DFT results

Crystal & Symmetry & System & Theory & Remark & Fermi contact term for ⁶⁹Ga [MHz] & b(⁶⁹Ga) (axial hf term, A∥ = a + 2b) [MHz] \\
\hline
β-Ga$_{2}$O$_{3}$ & #12 & oxygen-oxygen pair (O$_{i}$–O$_{i}$), charge +1, spin 1/2, about C1 symmetry, nucleus: Ga with 4 O at 1.79 to 2.03 Å, 2.41 Å from the atom with the most spin & DD-PBE0 on HSE06 geometries & this charge is never the stable one; the isotropic part lacks core polarization & -8.46 & 1.18 \\
wurtzite GaN & #186 & cobalt on the gallium site (Co$_{Ga}$), charge 0, spin 2, about Cs symmetry, nucleus: Ga with 4 N at 1.94 to 1.96 Å, 3.18 Å from the atom with the most spin & HSE & the isotropic part lacks core polarization & 3.33 & 1.30 \\
InGaZnO4 & P2/m & vacancy of Ga, Ga and Zn ordered in rows, charge -2, spin 1/2, about Cs symmetry, nucleus: Ga with 5 O at 1.81 to 2.15 Å, 2.15 Å from the atom with the most spin & DD-PBE0 on HSE06 geometries & this charge is never the stable one; a lower, rearranged state exists; the state is in doubt; the isotropic part lacks core polarization & -53.3 & -0.85 \\